Simulation summary

TiMn2C in P4/nmm by r²SCAN => worst-axis ρ_0λ 243 ×10⁻¹⁶ Ω m², transport spin polarization 9 %
Nb3WCr8 in P3m1 by r²SCAN => worst-axis ρ_0λ 27.0 ×10⁻¹⁶ Ω m²
Sr2CuMnO3S in P4/nmm by r²SCAN => worst-axis ρ_0λ 317 ×10⁻¹⁶ Ω m², transport spin polarization 97 %
Zr2PtZn in Amm2 by r²SCAN => worst-axis ρ_0λ 15.3 ×10⁻¹⁶ Ω m²